First-principles data

With DFT (PBE), we obtain for the (100) facet of CrYO3 in Pnma (slab thickness = 8.4 Å) (remark: not the ground state) an E_vac − E_VBM of 4.06 eV.
Calculations on the (100) facet of gamma′-AlCu3 (slab thickness = 4.2 Å) with DFT (PBEsol) yield a DOS within ~0.2 eV of E_F of 0.426 states/eV per atom.